With HSE06, we obtain for B on Si's site next to a vacancy of Si in 4H-SiC (P63mc) (on the hexagonal site of Si and the hexagonal site of Si, net spin 1 μB at charge 0 and 0 μB at charge -1) (remark: the same atoms are lower as another defect; may be a broken-symmetry spin state; the spin is unsure) a transition level above valence band (0/-1) of 1.03 eV and a transition level below conduction band (0/-1) of 2.11 eV. With ωB97M-V//ωB97X-D3(BJ), we obtain for gaseous SiH2ClSiH2 (remark: not checked against measurements) an adiabatic ionization energy (the cation is rearranged) of 7.12 eV. Calculations on a Zn atom (bonded to 4 O; 2.32 Å from the defect) at interstitial H (charge +1; as a hydroxyl; nearest metals Zn at 2.3 Å, In at 2.6 Å, In at 2.6 Å, Zn at 2.6 Å and In at 2.9 Å) in indium zinc oxide (amorphous, 2 In per 1 Zn) with LAK on r2SCAN geometries (remark: such values missed their lab check; a learned potential made the glass) yield a quadrupole coupling C_Q of ⁶⁷Zn of -12.0 MHz. Calculations on BH2OC(CH3)(CHC(CH3)(O))* → acac* + BH2* on Cu(111) (acac: acetylacetonate) with r2SCAN+rVV10//rev-vdW-DF2 (remark: not checked against measurements) yield a reaction energy (each species adsorbed separately) of 0.67 eV.